Calculated properties

- Si0.5Ge0.5(100) surface with each dimer's Si bearing OH and its Ge bearing H, on alternate sides of the dimer row, tricarbonyl(trimethylenemethane)ruthenium adsorbed on a full inhibitor layer of (dimethylamino)trimethylsilane (bound by SiMe3(NMe2) + H* → SiC3H9* + C2H7N; 3.3 per nm²), less one molecule per cell,, 1.22 nm² cell: r2SCAN+rVV10 (remark: one random arrangement of the alloy) minimum distance between hydrogen atoms of the molecule and hydrogen atoms of the inhibitors 2.15 Å, elevation of the precursor's Ru above the highest non-hydrogen atom of the undisturbed layer 1.0 Å
- bare (110) face of tungsten, dimethylbis(methylcyclopentadienyl)hafnium adsorbed on a full inhibitor layer of acetic acid (bound by AcOH → C2H3O2* + ½ H2; 7.4 per nm²), 1.48 nm² cell: r2SCAN+rVV10 minimum distance between hydrogen atoms of the molecule and hydrogen atoms of the inhibitors 2.20 Å, elevation of the precursor's Hf above the highest non-hydrogen atom of the undisturbed layer 4.5 Å, Bader net charge of the adsorbate 0.01 e
- bare Ru(0001), bis(ethylcyclopentadienyl)ruthenium adsorbed on a full inhibitor layer of butylsilane (bound by SiH3(nBu) → SiC4H10* + H2; 6.3 per nm²), 1.57 nm² cell: r2SCAN+rVV10 (remark: the reference layer relaxed to a lower form) minimum distance between hydrogen atoms of the molecule and hydrogen atoms of the inhibitors 2.10 Å, elevation of the precursor's Ru above the highest non-hydrogen atom of the undisturbed layer 3.7 Å, Bader net charge of the adsorbate 0.01 e
- amorphous HfO2 surface with an OH density of 6.7 nm⁻², methoxo(methyl)bis(methylcyclopentadienyl)hafnium adsorbed on a full inhibitor layer of ethanol (bound by EtOH + OH* → C2H5O* + H2O; 5.9 per nm²), 1.19 nm² cell: r2SCAN+rVV10 (remark: one patch of a glass that a learned potential made) minimum distance between hydrogen atoms of the molecule and hydrogen atoms of the inhibitors 2.15 Å, elevation of the precursor's Hf above the highest non-hydrogen atom of the undisturbed layer 1.1 Å, Bader net charge of the adsorbate 0.00 e
- bare (111) face of copper, tricarbonyl(1,3-cyclohexadiene)ruthenium adsorbed on a full inhibitor layer of acetic acid (bound by AcOH → C2H3O2* + ½ H2; 6.7 per nm²), 1.48 nm² cell: r2SCAN+rVV10 minimum distance between hydrogen atoms of the molecule and hydrogen atoms of the inhibitors 2.22 Å, elevation of the precursor's Ru above the highest non-hydrogen atom of the undisturbed layer 3.9 Å, Bader net charge of the adsorbate -0.01 e
- hydroxylated rutile SnO2(110), with 4.7 terminal OH and 4.7 bridging OH per nm², tricarbonyl(trimethylenemethane)ruthenium adsorbed on a full inhibitor layer of (dimethylamino)trimethylsilane (bound by SiMe3(NMe2) + H* → SiC3H9* + C2H7N; 2.3 per nm²), 1.29 nm² cell: r2SCAN+rVV10 (remark: sensitive to the slab's thickness) minimum distance between hydrogen atoms of the molecule and hydrogen atoms of the inhibitors 2.28 Å, elevation of the precursor's Ru above the highest non-hydrogen atom of the undisturbed layer 3.6 Å, Bader net charge of the adsorbate -0.01 e